First-principles data

- gaseous Mg(OH)(OMe), name: hydroxo(methoxo)magnesium: CCSD(T)//ωB97X-D3(BJ) (remark: not checked against measurements) vertical ionization energy 9.85 eV, ionization energy (adiabatic) 9.40 eV, adiabatic electron affinity 0.31 eV, anion vertical electron detachment energy (VEDE) 0.94 eV